Computed values

Formula & Space group & System & Functional & Result \\
\hline
AlGa3N4 & Pm & - & HSE06 with spin-orbit coupling where it matters, averaged at 300 K, over all directions & ⟨m_h*⟩ (HSE06) 1.41 m_0 \\
NiMgAs2O7 & P2_1/c & (12-2) surface plane & r²SCAN+U & surface energy γ 0.93 J m⁻² \\